Q: What does r2SCAN+rVV10 give for the reaction PH* → P* + H* (decomposition of an adsorbed fragment; the group's H moves to a surface Ge atom that is bonded to its site) bridging neighbouring atoms of two dimers in one row (Ge and Ge) on otherwise clean silicon (001)-(2×1) surface whose top atomic layer is germanium (2.36 nm² surface cell) (remark: other bonds change too; the surface rearranged as it relaxed)?
A: The zero-point correction to the activation barrier (from the start of the path) is -0.08 eV.

Q: What does HSE06 on r2SCAN geometries give for an O atom (bonded to 2 In, 1 Ga and 1 Zn at 1.82 to 2.49 Å) in InGaZnO<sub>4</sub> (amorphous, low density, 5.53 g/cm³) (pristine, quenched model 2) (remark: such values missed their lab check; a learned potential made the glass)?
A: The quadrupole coupling C_Q of ¹⁷O is 3.06 MHz.

Task: estimate the rev-vdW-DF2 result for CH<sub>2</sub>CO adsorbate on IrSi(011) with Si termination, indexed with axes b < a < c.
Answer: zero-point energy change on adsorption 0.11 eV, net Bader charge on the adsorbate -1.12 e, work function change on adsorption (one adsorbate per 1.57 nm²) -0.12 eV and highest harmonic wavenumber of the adsorbate 3049 cm-1

Task: estimate the PBEsol ΔSCF on HSE06 geometries result for an O atom (bonded to 3 Al at 1.76 to 2.01 Å; 1.3 Å into the amorphous Al2O3 from the interface) in a stack of orthorhombic-phase (100) Hf<sub>0.5</sub>Zr<sub>0.5</sub>O<sub>2</sub> on top of a-Al<sub>2</sub>O<sub>3</sub> (remark: atoms' shifts narrowly missed their lab check; one small model of the interface; the alloy is an ordered stand-in; includes this model's interface dipole).
Answer: core-level O 1s binding-energy shift (relative to the mean line inside the orthorhombic Hf0.5Zr0.5O2) 1.00 eV, initial-state part of the O 1s shift (relative to the mean line inside the orthorhombic Hf0.5Zr0.5O2) 0.11 eV and final-state (screening) part of the O 1s shift (relative to the mean line inside the orthorhombic Hf0.5Zr0.5O2) 0.89 eV

Task: estimate the ωB97X-D3(BJ) result for gaseous Hf(OMe)⁺ (singlet, cation of: methoxohafnium).
Answer: zero-point energy 1.141 eV, lowest harmonic wavenumber 171 cm-1 and highest harmonic wavenumber 3204 cm-1

Task: estimate the PBE0-D3(BJ)//ωB97X-D3(BJ) result for the gas-phase dissociative electron attachment e⁻ + ScCl2(OiPr) → ScCl2⁻ + OiPr (remark: not checked against measurements).
Answer: thermochemical threshold energy at 0 K 3.58 eV

Q: What does a mean-field microkinetic model on optB88-vdW//rev-vdW-DF2 (worse than guessing on published processes) give for thermal ALD of RuSi on Ru/Si-terminated CsCl-type RuSi(110) from RuCp2, then SiH2Cl2 (doses: 10 Pa for 2 s then 100 Pa for 10 s, with 5 s purges) (remark: this model missed its lab check; growth from the precursor alone may be false; the model has no sink for the precursor's carbon, so any that stays limits growth; some by-products' volatility is assumed; self-limited growth, off the film's composition)?
A: The net Ru growth per cycle (400 °C) is 1.3 atoms/nm² and the net Si growth per cycle (400 °C) is 2.0 atoms/nm².

Task: estimate the r2SCAN+rVV10 with HSE06 band edges result for a B dopant on a Ge site in cristobalite-like GeSe<sub>2</sub> [#122] (under the most favourable growth conditions for the dopant, Δμ_B = -0.44 eV and Δμ_Ge = -0.84 eV relative to the elemental phases) (remark: not checked against measurements).
Answer: formation energy with Fermi level at valence band top (charge +1) 0.64 eV, formation energy with Fermi level at valence band top (charge -1) 1.38 eV and formation energy with Fermi level in mid gap 0.19 eV

Task: estimate the optB88-vdW//PBE0-D3(BJ) result for the gas-phase reaction Rh(MeCp)(chd) → Rh(cyclo[CH2CHCHCHCHCH]) + cyclo[C(CH3)CHCH2CHCH] (chd: 1,3-cyclohexadiene) (remark: the same calculation in ωB97M-V missed its lab check on main-group barriers; the saddle lies below the separated products).
Answer: activation enthalpy at 298 K (one step) 246.4 kJ/mol

Q: What does harmonic transition-state theory on r2SCAN+rVV10//rev-vdW-DF2 give for the reaction IrO(Cp)* → IrO* + (Cp)* on Ir(111) (remark: the same calculation in rev-vdW-DF2 missed its lab check on barriers)?
A: The log10 of the forward rate constant in s⁻¹ (200 °C) is 7.5, the log10 of the forward rate constant in s⁻¹ (300 °C) is 8.4, the log10 of the forward rate constant in s⁻¹ (400 °C) is 9.1 and the log10 of the backward rate constant in s⁻¹ (300 °C, per site at unit coverages) is 2.4.

Task: estimate the HSE06+rVV10 on r2SCAN+rVV10 geometries result for a single W adatom on suspended single-layer 1H-MoS<sub>2</sub> containing one S vacancy in its upper face, at 2% biaxial tension (remark: not checked against measurements).
Answer: barrier to pass through the sheet from where it lands (from above) 1.97 eV, barrier to pass through the sheet from where it lands (from below) 1.51 eV and barrier to pass through the sheet from its deepest site 2.25 eV

Q: What does transition-state theory on rev-vdW-DF2//r2SCAN+rVV10 give for the reaction O-H* + MoO2Cl2 → O-MoO2Cl* + HCl on TiN(111) with a full monolayer of O at the next-layer N lattice sites and 1/3 ML H bonded to O (supercell area 0.93 nm², p<sub>gas</sub> = 10 Pa) (remark: not checked against measurements)?
A: The Arrhenius activation energy of desorption of the gaseous product (250 °C) is 0.40 eV and the log10 of the rate constant of desorption of the gaseous product in s⁻¹ (250 °C) is 11.3.

Task: estimate the GGA-PBEsol result for Au_5/ZnO(10-10) (wurtzite, bare surface) (no reaction with the surface) (remark: the same calculation in r2SCAN+rVV10 missed its lab check; a larger cell may hold a lower, longer shape).
Answer: energy of the heaped or upright form less the flat-lying form 0.09 eV

Q: What does scalar-relativistic ωB97M-V give for a free pair of neutral manganese and iodine atoms (lowest state found, E(AB) − E(A) − E(B)) (remark: not checked against measurements)?
A: The interaction energy (1.3 Å apart) is 48.83 eV, the interaction energy (1.4 Å apart) is 31.86 eV, the interaction energy (1.5 Å apart) is 20.50 eV, the interaction energy (1.6 Å apart) is 12.87 eV, the interaction energy (1.8 Å apart) is 4.226 eV and the interaction energy (2 Å apart) is 0.320 eV.

Task: estimate the PBEsol on HSE06 geometries result for interstitial H (charge -1; 1.3 Å into the amorphous SiO2 from the interface; nearest its centre are H at 0.0 Å, Si at 1.4 Å and O at 2.2 Å) in a stack of amorphous SiO<sub>2</sub> with a monoclinic HfO<sub>2</sub>(001) overlayer (remark: atoms' shifts narrowly missed their lab check; one small model of the interface).
Answer: initial-state O 1s binding-energy shift caused by the defect (one atom 2.6 Å from the defect's centre) -0.36 eV, initial-state Si 2p binding-energy shift caused by the defect (one atom 2.8 Å from the defect's centre) -0.35 eV, initial-state Si 2p binding-energy shift caused by the defect (one atom 3.1 Å from the defect's centre) -0.98 eV, initial-state Si 2p binding-energy shift caused by the defect (one atom 3.2 Å from the defect's centre) -0.16 eV, initial-state O 1s binding-energy shift caused by the defect (one atom 3.2 Å from the defect's centre) -0.59 eV and initial-state Hf 4f binding-energy shift caused by the defect (one atom 3.2 Å from the defect's centre) -0.21 eV

Q: What does GGA-PBEsol give for charge-compensated Al-doped tetragonal ZrO<sub>2</sub> (P42/nmc) with Al on 6.25% of cation sites and vacancies on 1.56% of O sites (film constrained in plane to the (001) net of the polar phase, biaxially strained by -3%, own lowest-energy orientation, alloy modeled by one Zr<sub>30</sub>Al<sub>2</sub>O<sub>63</sub> SQS) (remark: the same calculation in r2SCAN+rVV10 missed its lab check)?
A: The energy relative to the polar Pca21 film is -34.4 meV per formula unit.

Q: What does PBEsol on HSE06 geometries give for a H interstitial next to a H interstitial in wurtzite AlN [#186] (charge -1, spin 1/2, about C3v symmetry, nucleus: H with 3 Al at 1.75 to 1.76 Å, part of the defect, 2.22 Å from the atom with the most spin) (remark: this charge is never the stable one)?
A: The isotropic ¹H hyperfine coupling a is 21.0 MHz, the axial ¹H hyperfine coupling b (A∥ = a + 2b) is 3.64 MHz and the net spin on the atom (in its Voronoi cell) is 0.009 electrons.

Q: What does ωB97M-V//PBE0-D3(BJ) give for the gas-phase reaction SnHI3 → SnHI2 + I?
A: The bond dissociation enthalpy at 298 K is 230.1 kJ/mol, the Gibbs energy of reaction at 298 K and 1 bar is 186 kJ/mol, the Gibbs energy of reaction at 500 K and 1 bar is 155 kJ/mol and the Gibbs energy of reaction at 700 K and 1 bar is 124 kJ/mol.

Q: What does harmonic transition-state theory on RPBE//rev-vdW-DF2 give for decomposition of adsorbed RuCl(CO)2 to adsorbed RuCl(CO) and adsorbed CO on the Ru(0001) surface?
A: The log10 of the forward rate constant in s⁻¹ (200 °C) is 11.4, the log10 of the forward rate constant in s⁻¹ (300 °C) is 11.7, the log10 of the forward rate constant in s⁻¹ (400 °C) is 11.9 and the log10 of the backward rate constant in s⁻¹ (300 °C, per site at unit coverages) is 6.3.

Q: What does r2SCAN on r2SCAN+rVV10 geometries give for one H2O molecule in organosilicate glass (SiCOH) with two methyl groups to three Si (modelled as Si27C18O45H54) (at one cell's bottleneck, in a ring of 7 Si and 7 O atoms, centred 2.22 Å from the nearest atom of the undisturbed glass, closest contact H to H 1.95 Å) (remark: not checked against measurements; the glass is a bond-switching model; a lower path may be missing)?
A: The barrier to permeation (highest point of the easiest path through the glass, relative to the free gas) is 0.24 eV and the barrier to diffusion (highest point of the easiest path through the glass, relative to the lowest site) is 0.57 eV.

Q: What does r2SCAN on r2SCAN+rVV10 geometries give for a surface Ge atom (bonded to 3 Ge; 0.8 Å below the surface's top heavy atom; one of 4 alike) of unpassivated germanium (100) in the p(2×2) tilted-dimer structure?
A: The Bader charge of Ge (ground state) is 0.05 e.

Q: What does PBEsol ΔSCF on HSE06 geometries give for a Si atom (bonded to 4 N at 1.69 to 1.77 Å; 5.4 Å into the amorphous Si3N4 from the interface) in a stack of GaN(1-100) with an overlayer of Si<sub>3</sub>N<sub>4</sub> (remark: atoms' shifts narrowly missed their lab check; one small model of the interface; the frozen core made Si's shifts 12% too large in test molecules)?
A: The core-level Si 2p binding-energy shift (relative to the mean line inside the amorphous Si3N4) is 0.02 eV, the initial-state part of the Si 2p shift (relative to the mean line inside the amorphous Si3N4) is -0.03 eV and the final-state (screening) part of the Si 2p shift (relative to the mean line inside the amorphous Si3N4) is 0.05 eV.

Q: What does r²SCAN give for a B dopant on an O site in B1 MgO (remark: the spin is unsure)?
A: The local moment on the B atom (charge +4, in its PAW sphere) is 0.13 μB, the local moment on the B atom (charge 0, in its PAW sphere) is 1.07 μB, the local moment on the B atom (charge -1, in its PAW sphere) is 0.67 μB and the local moment on the B atom (charge -2, in its PAW sphere) is 0.32 μB.

Task: estimate the one-shot HSE06 on r2SCAN+rVV10 orbitals and geometries result for a free-standing (111) film of 3 cation layers cut from polar orthorhombic (Pca21) ZrO2 (polar axis c, with 1 × (OH⁻ added on the positive face and H⁺ added on the negative face) per 46 Å² cell) (remark: not checked against measurements; sensitive to the arrangement of H; the k-mesh can miss a band edge).
Answer: ionisation energy (polarization's positive face) 7.30 eV, ionisation energy (polarization's negative face) 6.95 eV, electron affinity (polarization's positive face) 1.98 eV, electron affinity (polarization's negative face) 1.63 eV and calculated band gap (counting any surface states) 5.32 eV